DFT results

Q: What does DFT-HSE06 give for interstitial H near the interface of SiO2 on the polar faces of Al0.25Ga0.75N (2.4 Å into the amorphous SiO2 from interface 2, the N face, (000-1), of Al0.25Ga0.75N against SiO2, bonded to 1 O at charge +1, bonded to 1 Ga at charge -1) (remark: one site in one model; its depth differs with its charge; this method missed its lab check)?
A: The transition level above valence band of Al0.25Ga0.75N (+1/-1) is 3.24 eV, the transition level below conduction band of Al0.25Ga0.75N (+1/-1) is 0.48 eV, the transition level above valence band of amorphous SiO2 (+1/-1) is 4.09 eV and the transition level below conduction band of amorphous SiO2 (+1/-1) is 3.38 eV.